HSE predicts that the (010) surface of johachidolite (AlCaB3O7) (top layer CaO, then BO, from the bulk band edges) has an E_vac − E_CBM of -0.71 eV.